| Compound | Case | Method | Force pulling the SiO back (at 7.82 fs) [eV/Å] | Force pulling the SiO back (at 16.11 fs) [eV/Å] | Force pulling the SiO back (at 26.53 fs) [eV/Å] | Force pulling the SiO back (at 40.03 fs) [eV/Å] | Force pulling the SiO back (at 55.03 fs) [eV/Å] | Force pulling the SiO back (at 71.53 fs) [eV/Å] |
|---|---|---|---|---|---|---|---|---|
| Si0.5Ge0.5 (100) (2×1) dimer-reconstructed surface, one H per dimer atom, with 6.5 extra O/nm² | recoil ejection of SiO from the surface, kick along the outward normal to the group SiO as a whole with ligands that it shared with its neighbours, which has 2 Si-Si, 1 Si-Ge and 1 O-Si bonds to the surface and whose Si lies 3.56 Å below the highest atom, 1.22 nm² cell at 0 K, one trajectory after a recoil of 11.18 eV | r2SCAN molecular dynamics | 5.32 | 5.98 | 4.29 | 1.54 | 0.43 | 0.27 |